Simulation summary

Task: estimate the PET-OMat-S (machine-learned potential) result for PbInCo₃S₂ (R3̄m) ((0001)-plane biaxial strain: -4.5%).
Answer: volume per atom 15 Å³ per atom

Task: estimate the CHGNet 0.3.0 (machine-learned potential) result for ZrTiNbN3 (Imm2) (-1.6% biaxial strain in the (001) plane).
Answer: volume per atom 11 Å³ per atom